First-principles data

Compound	Symmetry	Case	Functional	Remark	Valence band maximum below the vacuum level [eV]
Sn2GeS2Se4	-	sheet	r2SCAN	doubtful	6.11
GaAlO3	R3c	(11-20) surface, 4.9 Å film	PBEsol+D3	-	6.80
alpha-platinic oxide	P-3m1	freestanding sheet, 1-layer	LDA	-	7.10
ordered Sc0.5In0.5N	-	film with its surfaces parallel to the (11-20) planes, around 7 angstroms thick, outermost scandium swapped out for gallium	RPBE	-	5.56